DFT results

Compound & Symmetry & System & Method & Remark & Result \\
\hline
Fe2Ru3Ge & R-3m & - & DFT-r2SCAN & - & energy of formation 0.11 eV/atom \\
W4MnSi2 & C2/c & - & DFT-r2SCAN & - & volume 14.0 Å³/atom \\
Pd$_{3}$Sn$_{2}$S$_{2}$ & R-3m & - & r2SCAN+rVV10 & - & volume 19.1 Å³/atom \\
defect stannite ZnGa$_{2}$Se$_{4}$(103) surface & - & - & r2SCAN+rVV10 & - & ionization energy 6.31 eV \\
PtInS4 & C2/m & - & r2SCAN+rVV10 & - & energy of formation -0.45 eV/atom \\
Nb$_{2}$Te & P4/nmm & - & PBEsol+DMFT at 600 K with a fixed double counting & - & magnetic ions' share of the states at the poorer edge of the gap by DMFT, taken as 0 if there is no gap or a wide band sets it 0.00 % \\
Fr$_{2}$KSb & P4/nmm & - & r2SCAN+rVV10 & - & volume 45.2 Å³/atom \\
Ti$_{2}$SeS$_{2}$ & C2/m & - & HSE06+D3 & the magnetic order is undecided & net moment 0.01 μB/atom \\
Ti$_{24}$CrAl$_{7}$ & P-6m2 & - & DFT-r2SCAN & - & bulk modulus 115 GPa \\
Ga$_{2}$Ge$_{3}$N$_{4}$ & R-3m & - & DFT-r2SCAN & - & net moment 0.00 μB/atom \\
PbY$_{2}$ZrO$_{6}$ & R3 & - & DFT-r2SCAN & - & volume 14.5 Å³/atom \\
MnRhGa & P3m1 & (0001) surface & DFT-r2SCAN & - & surface energy 1.66 J/m2 \\